Calculated properties

Within r2SCAN+rVV10, AlGaNP (space group No. 160) (remark: doubtful: it includes the strain energy of another functional's geometry) is found to have a formation energy per atom of -0.53 eV atom⁻¹.

RhIrBaO6 (space group No. 149) (-0.5% uniaxial strain parallel to [0001]) was studied in SevenNet-0 (machine-learned potential), where its strain-induced change in total energy equals 0.072 meV/atom and its axial stress under uniaxial loading (tensile positive) equals -0.286 GPa.

Within r2SCAN, Be3CdSe4 (space group P-43m) is found to have a mean phonon thermal conductivity κph at a temperature of 300 K of 14.28 W m⁻¹ K⁻¹ and an average lattice thermal conductivity of the isotopically pure crystal at 300 K of 15.27 W m⁻¹ K⁻¹.

Within r2SCAN, Zn2Pt4Y3Ca (space group No. 5) (remark: without LO-TO splitting) is found to have a maximum zone-center phonon frequency (no LO-TO splitting) of 229 cm^-1.

WAl (space group P4/nmm) (on the lattice of WSi) was studied in r2SCAN, where its frequency of the lowest Γ-point optical mode (negative values denote imaginary frequencies) equals 180.0 cm^-1.

Within r2SCAN, PdFrS2 (space group No. 63) is found to have a frequency of the lowest Γ-point optical mode (negative values denote imaginary frequencies) of 18.76 cm^-1.

Within r2SCAN+SOC, GaZn2Hf (space group No. 22) is found to have an atomic volume of 16.6 Å3/atom.

La6MnZnN2 (space group I4/mmm) was studied in PBEsol, where its K0 equals 58 GPa.

Within r2SCAN, NbCsTeO6 (space group No. 149) is found to have an atomic volume of 18.3 Å3/atom.

Within SevenNet-0 (machine-learned potential), In3Sc2YTe6 (space group No. 12) is found to have an atomic volume of 32.7 Å3/atom.

GeBiTe3 (space group No. 148) was studied in r2SCAN+D3(BJ), where its frequency of the lowest Γ-point optical mode (negative values denote imaginary frequencies) equals 30.19 cm^-1.

GaBAs2 (space group R3m) was studied in mBEEF, where its atomic volume equals 18.0 Å3/atom.

Within LDA, Zn3PbTeSe2S (space group No. 6) is found to have a calculated E_gap of 0.90 eV.

Cu2BeCl4 (space group No. 121) was studied in HSE06, where its frequency of the lowest Γ-point optical mode (negative values denote imaginary frequencies) equals 58.80 cm^-1.

Within PBEsol, TiCd2Se2S2 (space group No. 42) is found to have an atomic volume of 26.3 Å3/atom.

Within BLYP, Al3In2P4As (space group No. 160) is found to have an atomic volume of 25.0 Å3/atom.